{"compound": "RhNiCu3Al5", "space_group": "No. 99", "system": "biaxially strained by -1% in the (100) plane", "method": "HSE06", "volume [Å³ per atom]": 13}
{"compound": "ordered Hg0.2Mg0.4Zn0.4Se0.2Te0.8", "space_group": "No. 8", "system": "biaxially strained by -1% in the (010) plane", "method": "PBEsol", "volume [Å³ per atom]": 30}